First-principles data

Q: What does r2SCAN+rVV10 give for an isolated sheet of Br6Mg2Sn (biaxial strain ε∥ = +1.6%)?
A: The ionization potential is 6.54 eV.

Q: What does DFT-LDA give for an isolated sheet of Sb3ScSe3Te3 (remark: doubtful)?
A: The ionization potential is 5.28 eV.

Q: What does HSE03 give for an isolated sheet of ordered In0.5Ga0.5S (remark: doubtful)?
A: The ionization potential is 6.89 eV.

Task: estimate the LAK result for an isolated sheet of ordered W0.5Mo0.5S2 (at the lattice parameters of WMoSe4).
Answer: ionization potential 5.83 eV

Task: estimate the r2SCAN meta-GGA result for an isolated sheet of ordered Ge0.5Sn0.5Se2 (biaxial strain ε∥ = +3.2%).
Answer: ionization potential 6.41 eV

Q: What does HSE06 hybrid DFT give for a sheet of PtSe2 (+2.4% uniaxial strain in its plane, at right angles to a shortest lattice vector)?
A: The ionization potential is 6.14 eV.

Task: estimate the DFT (PBE) result for an isolated sheet of BrGeN.
Answer: ionization potential 6.45 eV

Q: What does r2SCAN meta-GGA give for an isolated sheet of S6SnTiZr?
A: The ionization potential is 6.77 eV.

Q: What does PBEsol+SOC give for an isolated sheet of PdPtS2Se2 (uniaxial Δa/a0 = +1.5% at fixed transverse dimensions, with a the shortest lattice vector) (remark: doubtful)?
A: The ionization potential is 5.70 eV.

Task: estimate the HSE06 hybrid DFT result for an isolated sheet of ordered GeS0.5Se0.5 (biaxial strain ε∥ = +0.5%).
Answer: ionization potential 4.63 eV

Task: estimate the WC result for an isolated sheet of S4Se2TiZr2.
Answer: ionization potential 5.82 eV

Q: What does DFT (PBE) give for an isolated sheet of platinum ditelluride?
A: The ionization potential is 4.76 eV.